DFT results

HSE06 run on Mg2Cu3P(10-10) slab (P63/mmc), 12.9 Å thick layer finished: near-Fermi-level density of states (DOS, window half-width ≈ 0.2 eV) = 0.156 states/eV per atom